{"compound": "MoN", "space_group": "Pnma", "system": "solute Ca atoms, chemical potentials bounded by the elemental phases or spontaneous vacancy formation, competing compounds not considered", "method": "r2SCAN", "remark": "this method missed its lab check; the perfect host can distort, which makes this less sure; this route is in doubt", "equilibrium activation energy of diffusion by Mo vacancies, from its most stable site (Mo-rich) [eV]": 3.48, "equilibrium activation energy of diffusion by Mo vacancies, from its most stable site (N-rich) [eV]": 2.45}
{"compound": "α-cristobalite SiO2(101) surface with 4.9 single silanol groups per nm²", "system": "band of the Si-O stretch of OH bonded to Si (mixed with the motion of the slab's own bonds; bend of OH bonded to Si; 5 modes per cell) at the reacting site before the step Hf-O-H* + TiCl4 → Hf-O-TiCl3* + HCl (earlier: HfCl4 binds at O-H and loses Cl as HCl, then H2O replaces the grafted group's Cl with OH, releasing HCl (three times)), slab model with a cell area of 1.6 nm²", "method": "r²SCAN+rVV10", "remark": "such values missed their lab check in r2SCAN+rVV10", "harmonic wavenumber (intensity-weighted mean) [cm-1]": 943, "harmonic wavenumber with D in place of H [cm-1]": 920}
{"compound": "zincblende ZnSe", "space_group": "F-43m", "system": "Si_Se center, charge state 0, 2 unpaired spins", "method": "r2SCAN", "remark": "rough, as its electronic state depends on the k-points", "on-site force constant of Si (softest direction) [eV/Å²]": 3.9, "on-site force constant of Si (intermediate direction) [eV/Å²]": 4.9, "on-site force constant of Si (stiffest direction) [eV/Å²]": 9.1}
{"compound": "gaseous SiMe(CF3)", "system": "name: methyl(trifluoromethyl)silicon", "method": "binary-encounter-Bethe (BEB) theory on G0W0 levels//ωB97X-D3(BJ)", "remark": "not checked against measurements", "electron energy at the peak of the ionization cross section [eV]": 89}
{"compound": "product-side complex on the gas-phase silylation pathway from Ta(CH3O)5 + Si2H6 to Ta(CH3O)4(SiH3) + SiH3OCH3", "system": "calculated as a singlet", "method": "PW6B95-D3(BJ)//ωB97X-D3(BJ)", "remark": "not checked against measurements", "enthalpy at 298 K relative to the separated reactants [kJ/mol]": -11.3}
{"compound": "solid Ti(iPr-amd)(C5Me5)(Et)", "system": "molecular solid, P21/c, 8 f.u. per primitive cell", "method": "r²SCAN-D4//rev-vdW-DF2", "remark": "the same calculation in rev-vdW-DF2 missed its lab check on differences between like compounds", "static sublimation energy (no vibrations) [kJ/mol]": 107.6, "sublimation enthalpy at 298 K (estimated as the static energy minus 2RT) [kJ/mol]": 102.7, "D4 dispersion part of the static sublimation energy [kJ/mol]": 75.1}
{"compound": "O2 interstitial in amorphous Ga-Zn oxide with a cation ratio of Ga:Zn = 5:1", "system": "at a void-edge site hosting molecular O2 (S = 1) at q = 0, neither O coordinated to a metal", "method": "HSE06 (relaxed in HSE06)", "remark": "a learned potential made the glass; not checked against measurements, and a related check on crystals missed; one site in one model", "effective correlation energy U [eV]": -0.29}
{"compound": "hydroxylated monoclinic ZrO2(-111) surface (4.5 bridging OH/nm²)", "system": "N atom (bonded to N) of intact adsorbed N2O, 0.75 nm⁻² coverage", "method": "r²SCAN ΔSCF on r²SCAN+rVV10 geometries", "remark": "not checked against measurements; less sure, as electrons probably drifted into a level that the hole pulls down", "core-level N 1s binding-energy shift (relative to N bonded to N in gaseous N2O) [eV]": -1.67, "final-state (screening) part of the N 1s shift (relative to N bonded to N in gaseous N2O) [eV]": -2.16}